DFT results

| crystal | symmetry | theory | net magnetic moment μ [Bohr magnetons per atom] |
|---|---|---|---|
| Li6BeO4 | Cmcm | r2SCAN | 0.00 |
| V6RhGa | Pm-3 | r2SCAN | 0.00 |
| KHgBi | P-6m2 | r²SCAN+rVV10 | 0.00 |
| Ba2Sb2HF | Pm | r²SCAN+rVV10 | 0.00 |